Simulation summary

Calculations on Zr2GeSi3N8 (space group Pm) with GGA-PBEsol yield a volume of 12.7 Å³/atom.